compound	space group	theory	reciprocal of the direction-averaged inverse hole effective mass [m0]
MgHgS₂	Pmc2₁	r²SCAN	0.567